GGA-PBE predicts that the neutral Mo vacancy in tantalum molybdenum nitride (TaMoN2) in No. 164 (36-atom host supercell) has an average outward displacement of the defect's nearest neighbors of 0.051 Å and a maximum atomic displacement in the host lattice of 0.165 Å. r2SCAN+D3(BJ) gives the neutral Pt vacancy (next to 3 S and 3 Te) in Pt2SSe2Te in No. 156 (24-atom host supercell) an average outward displacement of the defect's nearest neighbors of 0.112 Å and a maximum atomic displacement in the host lattice of 0.216 Å. GGA-PBEsol gives a neutral Cu-on-Al antisite defect in Al2Cu intermetallic in No. 164 (27-atom host supercell) an average outward displacement of the defect's nearest neighbors of -0.037 Å and a maximum atomic displacement in the host lattice of 0.049 Å. DFT-LDA predicts that the neutral Li vacancy in LiAg2 intermetallic in No. 10 (24-atom host supercell) has an average outward displacement of the defect's nearest neighbors of -0.026 Å and a maximum atomic displacement in the host lattice of 0.060 Å.